Simulation summary

Ru2Pt2NiAl5 (P4/mmm), (110) surface, 8.6 Å film by r2SCAN → specific surface energy 1.76 J/m2
Ti2Ni (Fd-3m) by optB86b-vdW (remark: doubtful: it includes the strain energy of another functional's geometry) → ΔHf -0.28 eV atom⁻¹ [lab value: formation enthalpy -80.4 kJ/mol (298 K)]
B4PAsSb2 (Pmm2) by HSE06 → calculated maximum gap around the Fermi energy 0.889 eV, calculated E_gap (HOMO-LUMO) 0.889 eV
NaZr2VF11 (C2/m), Cl dopant on a F site (Cl_F) (site 4 of 5), substituted fraction x = 1/22 by LDA (remark: doubtful: it includes the strain energy of another functional's geometry) → substitution energy 2.47 eV